With DFT (PBEsol), we obtain for the band of the bend of OH bonded to Hf (the higher in wavenumber of 2 such; one mode per cell) at the reacting site before the step O-HfCl(OH)2* + H2O → O-Hf(OH)3* + HCl (earlier: HfCl4 binds at O-H and loses Cl as HCl, then H2O replaces the grafted group's Cl with OH, releasing HCl (twice)) on α-cristobalite SiO2(101) with 4.9 single silanols per nm² (1.6 nm² cell) (remark: not checked against measurements; less sure, as it couples to atoms that were held; rough, from few k-points) an infrared intensity (per cell, summed over both in-plane directions) of 180 km/mol. With r²SCAN+rVV10, we obtain for the reaction TaCl5 → TaCl4* + Cl* (dissociative adsorption) on bare Si(100)-p(2×2) with buckled dimers (simulation cell of area 1.18 nm²) (remark: its k-points omit Γ, so the gap may be too wide) a highest occupied level of the slab (before the step, relative to vacuum) of -5.35 eV and a lowest unoccupied level of the slab (before the step, relative to vacuum) of -4.90 eV.